First-principles data

r²SCAN with HSE06 band edges run on PtTe2 on Ge(110) (remark: this method failed its lab check) finished: electron injection barrier = 0.52 eV, hole injection barrier = 0.14 eV
r²SCAN+rVV10 with HSE06 band edges run on Fm-3m CaSe(100) on F-43m AlSb(110) finished: VBO (CaSe − AlSb) = -1.19 eV, CBO (CaSe − AlSb) = 0.10 eV
r²SCAN+rVV10 with HSE06 band edges run on tetragonal NiF2(100) covered by tetragonal InGaSb2(100) [zincblende (110)] finished: VBO (InGaSb2 − NiF2) = 3.88 eV, CBO (InGaSb2 − NiF2) = -2.00 eV
HSE06 with spin–orbit coupling run on CdS/InGaAs (50% In) heterojunction (substrate: InP(110)) finished: VBO (CdS − In0.5Ga0.5As) = -1.390 eV, calculated Eg(CdS) = 2.087 eV, calculated Eg(In0.5Ga0.5As) = 0.644 eV